Simulation summary

| Formula | System | Method | Remark | EB(Hf 4f7/2) − EB(substrate Hf 4f7/2) [eV] | Initial-state contribution to the substrate-referenced hafnium 4f7/2 binding-energy shift [eV] | Final-state relaxation term in BE(Hf 4f7/2) − BE(substrate Hf 4f7/2) [eV] |
|---|---|---|---|---|---|---|
| HfO2(-111) (monoclinic, hydroxylated, 2.3 terminal OH nm⁻² + 2.3 bridging OH nm⁻²) | surface Hf atom (bonded to 6 O, and to O of the adsorbate; 1.8 Å below the adsorbate-free surface's top heavy atom) beside intact adsorbed CF3COOH, surface coverage 0.76 nm⁻² | r²SCAN ΔSCF on r²SCAN+rVV10 geometries | its lab check passed, but had no case like this; at best metastable, as a reacted form is lower; a bond of the surface opens; less sure for a transition metal in a compound | 0.20 | 0.10 | 0.10 |